Simulation summary

compound  system  functional  remark  I_IR per cell (E ⊥ surface) [km/mol]
α-cristobalite SiO2(101) with 4.9 single silanols per nm²  band of the O-H stretch of OH bonded to Ta (3 modes per cell) at the reacting site before the step Ta-O-H* + HfCl4 → Ta-O-HfCl3* + HCl (earlier: TaCl5 binds at O-H and loses Cl as HCl, then H2O replaces the grafted group's Cl with OH, releasing HCl (four times)), 1.6 nm² cell  rev-vdW-DF2  not checked against measurements  83